Calculated properties

1. WSSe (P-6m2): optB88-vdW (remark: doubtful: it includes the strain energy of another functional's geometry) energy of formation -0.75 eV per atom
2. KTlCl2 (P-3m1): DFT-LDA energy of formation -1.55 eV per atom
3. MnAs (F-43m): optB88-vdW energy of formation 0.21 eV per atom [experiment: MnAs (P63/mmc): formation enthalpy -14 kcal/mol (298 K)]
4. SnZnS2 (P4mm): DFT-LDA (remark: doubtful: it includes the strain energy of another functional's geometry) energy of formation -0.36 eV per atom
5. ZrSiGe2 (Cm): DFT (PBE) energy of formation -0.14 eV per atom
6. HfPtS2Se2 (P2/m): optB88-vdW energy of formation -1.00 eV per atom
7. SnZrGe2 (P-4m2): MACE-MPA-0 (machine-learned potential) energy of formation 0.28 eV per atom
8. ordered Si0.5Ge2.5N4 (Pm): LAK (remark: doubtful: it includes the strain energy of another functional's geometry) energy of formation -0.33 eV per atom